Gd at the Y position (Gd_Y) in OSe2SnY in No. 67 (substituted fraction x = 1/6) was studied in rVV10, where its average DOS within approximately ±0.4 eV of the Fermi level equals 0.227 states/eV per atom, its spin polarization near the Fermi level equals 0.62 %, its total magnetic moment per cell equals 6.997 Bohr magnetons and its highest spin moment of any atom equals 6.854 Bohr magnetons.

Within GGA-PBEsol, a neutral Au vacancy in PtPd6Au2 in C2/m (36-atom cell) is found to have an average DOS within approximately ±0.4 eV of the Fermi level of 1.485 states/eV per atom.

Within r²SCAN, neutral In on the Ir site (In_Ir) in InIrO4 in No. 13 (24 atoms per supercell) is found to have an average DOS within approximately ±0.4 eV of the Fermi level of 0.556 states/eV per atom.

Within r2SCAN+rVV10, the neutral Ni vacancy (V_Ni) in H3LiNi in No. 221 (40 atoms per supercell) is found to have an average DOS within approximately ±0.4 eV of the Fermi level of 0.133 states/eV per atom.

Rh5Sb4Sr2 in No. 69 was studied in r2SCAN+SOC, where its average DOS within approximately ±0.4 eV of the Fermi level equals 0.522 states/eV per atom.

Within r²SCAN, In at the Zn position (In_Zn) in ordered Mg0.5Zn0.5Ni2 in No. 216 (substituted fraction x = 1/4) is found to have an average DOS within approximately ±0.4 eV of the Fermi level of 0.932 states/eV per atom.

Cd at the Pd position (Cd_Pd) in Ba2PdSr in No. 71 (doped with 11.1% cadmium) was studied in optB88-vdW, where its average DOS within approximately ±0.4 eV of the Fermi level equals 0.781 states/eV per atom.

A neutral Mn interstitial in Zr6MnSi2 in P31m (27-atom cell) was studied in GGA-PBEsol, where its average DOS within approximately ±0.4 eV of the Fermi level equals 0.949 states/eV per atom.